With LAK on r2SCAN geometries, we obtain for an O atom (bonded to 2 Ga and 2 Zn; 2.90 Å from the defect) at an O vacancy holding one H (charge -1; as H on metal; the missing O was bonded to 1 Ga and 2 Zn; nearest metals Zn at 1.5 Å, Zn at 2.1 Å, Ga at 2.7 Å, Ga at 2.9 Å and Ga at 3.4 Å) in amorphous gallium zinc oxide with an atomic Ga:Zn ratio of 1:1 (remark: such values missed their lab check; a learned potential made the glass; metals trap two of the electrons) a ¹⁷O QCC (C_Q) of 3.20 MHz.
With r2SCAN, we obtain for an O atom (bonded to 3 Ga; 3.16 Å from the defect) at an O vacancy with one H 3.2 Å away (charge -1; as H on metal; the missing O was bonded to 3 Ga; the metals nearest to the vacant site are Ga at 1.6 Å, In at 1.8 Å, Ga at 2.1 Å, Ga at 3.1 Å and Ga at 3.4 Å) in amorphous indium gallium oxide with an atomic In:Ga ratio of 1:5 (remark: such values missed their lab check; a learned potential made the glass; metals trap two of the electrons, and in HSE06 such forms are almost never as stable as charge +1) a ¹⁷O QCC (C_Q) of 5.27 MHz and an EFG tensor asymmetry of 0.23.
Calculations on an O atom (bonded to 4 Zn; 3.20 Å from the defect) at an O vacancy holding one H (charge +1; as H on metal; the missing O was bonded to 4 Zn; nearest metals Zn at 1.8 Å, Zn at 1.9 Å, Zn at 2.6 Å, Zn at 2.7 Å and Zn at 3.1 Å) in amorphous Ga-Zn oxide (Ga:Zn = 1:5) with HSE06 on r2SCAN geometries (remark: such values missed their lab check; a learned potential made the glass) yield a ¹⁷O QCC (C_Q) of 2.60 MHz.
With r2SCAN, we obtain for an O atom (bonded to 2 In and 1 Ga; 2.70 Å from the defect) at an O vacancy (charge 0; the missing O was bonded to 3 In and 1 Ga; nearest metals Ga at 1.6 Å, In at 2.1 Å, In at 2.6 Å, In at 2.6 Å and Ga at 3.6 Å) in amorphous indium gallium oxide with an atomic In:Ga ratio of 1:1 (remark: such values missed their lab check; a learned potential made the glass) a ¹⁷O QCC (C_Q) of 5.32 MHz and an EFG tensor asymmetry of 0.57.
With HSE06 on r2SCAN geometries, we obtain for an O atom (bonded to 4 In; 3.29 Å from the defect) at an O vacancy (charge +2; the missing O was bonded to 3 In and 1 Zn; nearest metals Zn at 1.3 Å, In at 2.3 Å, In at 2.4 Å, In at 2.9 Å and Zn at 3.2 Å) in amorphous indium zinc oxide with an atomic In:Zn ratio of 5:1 (remark: such values missed their lab check; a learned potential made the glass; includes a lasting rearrangement of the glass) a ¹⁷O QCC (C_Q) of -1.97 MHz.
Calculations on an O atom (bonded to 1 In and 3 Zn; 2.63 Å from the defect) at an O vacancy with one H 2.9 Å away (charge -1; as H on metal; the missing O was bonded to 4 Zn; the metals nearest to the vacant site are Zn at 1.5 Å, Zn at 1.6 Å, Zn at 1.8 Å, Zn at 2.3 Å and Zn at 3.2 Å) in amorphous indium zinc oxide with an atomic In:Zn ratio of 1:2 with HSE06 on r2SCAN geometries (remark: such values missed their lab check; a learned potential made the glass; it may ionize in a larger cell; metals trap two of the electrons, and in HSE06 such forms are almost never as stable as charge +1) yield a ¹⁷O QCC (C_Q) of -4.35 MHz.
Calculations on an O atom (bonded to 3 In and 1 Ga; 2.99 Å from the defect) at interstitial H (charge -1; as a hydroxyl; nearest metals Zn at 2.6 Å, In at 2.7 Å, Ga at 2.8 Å, In at 2.9 Å and In at 2.9 Å) in amorphous indium gallium zinc oxide with an atomic ratio of In:Ga:Zn = 5:1:6 with HSE06 on r2SCAN geometries (remark: such values missed their lab check; a learned potential made the glass; it may ionize in a larger cell; metals trap two of the electrons, and in HSE06 such forms are almost never as stable as charge +1) yield a ¹⁷O QCC (C_Q) of -1.88 MHz.
Calculations on an O atom (bonded to 3 In and 1 Zn; 3.23 Å from the defect) at an O vacancy (charge +2; the missing O was bonded to 1 In and 2 Ga; nearest metals Ga at 1.9 Å, In at 2.0 Å, Ga at 2.2 Å, In at 2.9 Å and Ga at 3.6 Å) in amorphous In-Ga-Zn oxide (In:Ga:Zn = 2:3:1) with r2SCAN (remark: such values missed their lab check; a learned potential made the glass; includes a lasting rearrangement of the glass; the sign means little, as η is near 1) yield a ¹⁷O QCC (C_Q) of 1.50 MHz and an EFG tensor asymmetry of 0.92.
Calculations on an O atom (bonded to 3 In and 1 Zn; to 4 In without the defect; 2.92 Å from the defect) at an O vacancy holding two H (charge 0; as two H on metals; the missing O was bonded to 4 In; nearest metals In at 1.9 Å, In at 2.1 Å, In at 2.4 Å, In at 2.6 Å and In at 3.4 Å) in amorphous In-Zn oxide (In:Zn = 2:1) with HSE06 on r2SCAN geometries (remark: such values missed their lab check; a learned potential made the glass) yield a ¹⁷O QCC (C_Q) of -2.63 MHz.
Calculations on an O atom (bonded to 3 In at 2.06 to 2.11 Å) in amorphous indium gallium oxide with an atomic In:Ga ratio of 3:1 (defect-free, quenched sample 6) with r2SCAN (remark: such values missed their lab check; a learned potential made the glass) yield a ¹⁷O QCC (C_Q) of 4.61 MHz and an EFG tensor asymmetry of 0.49.
With r2SCAN, we obtain for an O atom (bonded to 2 In and 1 Zn; 2.55 Å from the defect) at an O vacancy holding two H (charge 0; as two H on metals; the missing O was bonded to 2 In and 2 Zn; nearest metals Zn at 1.8 Å, In at 2.2 Å, In at 2.4 Å, Zn at 2.6 Å and Ga at 3.3 Å) in amorphous indium gallium zinc oxide with an atomic ratio of In:Ga:Zn = 1:1:2 (remark: such values missed their lab check; a learned potential made the glass) a ¹⁷O QCC (C_Q) of 3.90 MHz and an EFG tensor asymmetry of 0.11.
With HSE06 on r2SCAN geometries, we obtain for an O atom (bonded to 2 Ga and 1 Zn; 2.48 Å from the defect) at interstitial H (charge -1; as H on metal; nearest metals Ga at 1.6 Å, Ga at 2.1 Å, Ga at 2.5 Å, Ga at 3.0 Å and Ga at 3.7 Å) in amorphous gallium zinc oxide with an atomic Ga:Zn ratio of 5:1 (remark: such values missed their lab check; a learned potential made the glass; usually not the lowest form at this charge; includes a lasting rearrangement of the glass) a ¹⁷O QCC (C_Q) of 5.32 MHz.
With r2SCAN, we obtain for an O atom (bonded to 2 Ga and 1 Zn; 3.19 Å from the defect) at interstitial H (charge -1; as H on metal; nearest metals Zn at 1.6 Å, Ga at 1.9 Å, Ga at 2.9 Å, Ga at 2.9 Å and Ga at 3.0 Å) in amorphous Ga-Zn oxide (Ga:Zn = 2:1) (remark: such values missed their lab check; a learned potential made the glass; usually not the lowest form at this charge) a ¹⁷O QCC (C_Q) of 5.55 MHz and an EFG tensor asymmetry of 0.46.
Calculations on an O atom (bonded to 1 In, 1 Ga and 1 Zn at 1.83 to 2.05 Å) in amorphous In-Ga-Zn oxide (In:Ga:Zn = 1:4:1) (defect-free, quenched sample 5) with HSE06 on r2SCAN geometries (remark: such values missed their lab check; a learned potential made the glass) yield a ¹⁷O QCC (C_Q) of 4.05 MHz.
With HSE06 on r2SCAN geometries, we obtain for an O atom (bonded to 2 In and 2 Ga at 1.83 to 2.45 Å) in amorphous In-Ga-Zn oxide (In:Ga:Zn = 4:1:1) (defect-free, quenched sample 6) (remark: such values missed their lab check; a learned potential made the glass) a ¹⁷O QCC (C_Q) of -3.71 MHz.
Calculations on an O atom (bonded to 3 In; 3.11 Å from the defect) at an O vacancy holding one H (charge +1; as H on metal; the missing O was bonded to 2 In and 1 Ga; nearest metals Ga at 1.9 Å, In at 2.1 Å, In at 2.2 Å, In at 3.4 Å and In at 3.6 Å) in amorphous In-Ga oxide (In:Ga = 2:1) with LAK on r2SCAN geometries (remark: such values missed their lab check; a learned potential made the glass) yield a ¹⁷O QCC (C_Q) of 3.08 MHz.
With HSE06 on r2SCAN geometries, we obtain for an O atom (bonded to 2 In and 1 Ga; 3.74 Å from the defect) at interstitial H (charge +1; as a hydroxyl; nearest metals Ga at 2.3 Å, In at 2.5 Å, Ga at 2.8 Å, In at 2.9 Å and Zn at 3.0 Å) in amorphous indium gallium zinc oxide with an atomic ratio of In:Ga:Zn = 5:1:3 (remark: such values missed their lab check; a learned potential made the glass; includes a lasting rearrangement of the glass; the sign means little, as η is near 1) a ¹⁷O QCC (C_Q) of 4.20 MHz.
Calculations on an O atom (bonded to 1 In and 3 Zn; 3.56 Å from the defect) at an O vacancy (charge 0; the missing O was bonded to 1 In, 1 Ga and 2 Zn; nearest metals Zn at 1.6 Å, Zn at 1.6 Å, In at 2.0 Å, Ga at 2.3 Å and Zn at 3.3 Å) in amorphous indium gallium zinc oxide with an atomic ratio of In:Ga:Zn = 2:1:3 with LAK on r2SCAN geometries (remark: such values missed their lab check; a learned potential made the glass) yield a ¹⁷O QCC (C_Q) of -3.13 MHz.
Calculations on an O atom (bonded to 2 In and 2 Zn; 3.08 Å from the defect) at an O vacancy holding one H (charge -1; as H on metal; the missing O was bonded to 2 In, 1 Ga and 1 Zn; nearest metals In at 1.7 Å, Ga at 2.0 Å, In at 2.4 Å, Zn at 2.7 Å and Zn at 3.4 Å) in amorphous InGaZnO₄ with a low mass density of 4.75 g cm⁻³ with HSE06 on r2SCAN geometries (remark: such values missed their lab check; a learned potential made the glass; it may ionize in a larger cell; metals trap two of the electrons, and in HSE06 such forms are almost never as stable as charge +1) yield a ¹⁷O QCC (C_Q) of 1.99 MHz.
With LAK on r2SCAN geometries, we obtain for an O atom (bonded to 1 Ga and 3 Zn; 2.52 Å from the defect) at an O vacancy with one H 4.2 Å away (charge -1; as H on metal; the missing O was bonded to 1 Ga and 3 Zn; the metals nearest to the vacant site are Zn at 1.4 Å, Zn at 1.4 Å, Zn at 1.6 Å, Zn at 3.4 Å and Zn at 3.4 Å) in amorphous indium gallium zinc oxide with an atomic ratio of In:Ga:Zn = 1:3:6 (remark: such values missed their lab check; a learned potential made the glass; metals trap two of the electrons, and in HSE06 such forms are almost never as stable as charge +1; the sign means little, as η is near 1) a ¹⁷O QCC (C_Q) of 3.15 MHz.
With r2SCAN, we obtain for an O atom (bonded to 2 In and 1 Ga; 2.06 Å from the defect) at an O vacancy with one H 2.0 Å away (charge -1; as H on metal; the missing O was bonded to 3 In and 1 Ga; the metals nearest to the vacant site are Ga at 1.8 Å, In at 1.8 Å, In at 2.2 Å, In at 2.4 Å and Ga at 3.8 Å) in amorphous In-Ga-Zn oxide (In:Ga:Zn = 3:2:1) (remark: such values missed their lab check; a learned potential made the glass; it may ionize in a larger cell; metals trap two of the electrons, and in HSE06 such forms are almost never as stable as charge +1) a ¹⁷O QCC (C_Q) of 6.36 MHz and an EFG tensor asymmetry of 0.29.
Calculations on an O atom (bonded to 4 Zn; 3.73 Å from the defect) at interstitial H (charge +1; as a hydroxyl; nearest metals Zn at 2.3 Å, Zn at 2.5 Å, Ga at 2.6 Å, Zn at 2.8 Å and Zn at 2.9 Å) in amorphous gallium zinc oxide with an atomic Ga:Zn ratio of 1:2 with r2SCAN (remark: such values missed their lab check; a learned potential made the glass) yield a ¹⁷O QCC (C_Q) of -1.20 MHz and an EFG tensor asymmetry of 0.74.
With LAK on r2SCAN geometries, we obtain for an O atom (bonded to 2 In and 2 Ga; 2.41 Å from the defect) at an O vacancy (charge +2; the missing O was bonded to 1 In and 2 Ga; nearest metals Ga at 1.8 Å, In at 2.1 Å, Ga at 2.6 Å, Ga at 3.2 Å and In at 3.3 Å) in amorphous indium gallium oxide with an atomic In:Ga ratio of 1:2 (remark: such values missed their lab check; a learned potential made the glass; includes a lasting rearrangement of the glass) a ¹⁷O QCC (C_Q) of 2.37 MHz.
With r2SCAN, we obtain for an O atom (bonded to 2 Ga and 1 Zn at 1.83 to 1.95 Å) in amorphous indium gallium zinc oxide with an atomic ratio of In:Ga:Zn = 1:2:1 (defect-free, quenched sample 5) (remark: such values missed their lab check; a learned potential made the glass) a ¹⁷O QCC (C_Q) of 4.68 MHz and an EFG tensor asymmetry of 0.55.